First-principles data

According to HSE06+D3(BJ), Ga₂Te₄S (C2/m) (remark: doubtful: the cell and its end members may not have kept one structure) has a ΔE_mix vs. C2/m Ga₂Te₅ and C2/m Ga₂S₅ of 125.0 meV per atom.